MnCo (space group P4/mmm), -3% biaxial strain in the (110) plane | PBEsol | D(EF): 1.080 states/eV per atom | mean Fermi velocity ⟨vF⟩: 3.649 10⁵ m/s | spin polarization near the Fermi level: 35.36 % | largest on-site spin moment: 0.825 μ_B | strain energy: 28.61 meV per atom | average in-plane normal stress (+ tensile, − compressive): -15.84 GPa
In4AlP3As2 (space group R3m) | PET-OMat-S (machine-learned potential) | bulk modulus: 57 GPa
MnZn4 (space group Im-3m) | PW91 (remark: not the ground state) | total magnetic moment per atom: 0.00 Bohr magnetons per atom
Ru5Ir (space group P-6m2) | LDA | average volume per atom: 13.3 Å³/atom
ordered Sn0.5Ge0.5Si2N4 (space group Pm) | GFN1-xTB (tight binding) | vL (polycrystal): 7.415 km/s | polycrystalline transverse sound velocity: 3.963 km/s | θD from the mean sound velocity: 579.1 K
α-quartz SiO2, (0001) in-plane biaxial strain of +1% | PBEsol | strain energy: 0.241 meV per atom | average in-plane normal stress (+ tensile, − compressive): 0.722 GPa
WSSe (space group Cm), under uniaxial strain of +3% in the [010] direction, other dimensions fixed | PBE+D3(BJ) | harmonic average of the effective mass of holes over crystal directions: 0.700 m₀ | strain energy: 10.91 meV per atom | uniaxial stress (tension positive): 5.985 GPa
ZrReSi (space group P-62m) | PBE (remark: doubtful: it includes the strain energy of another functional's geometry) | formation enthalpy: -0.78 eV per atom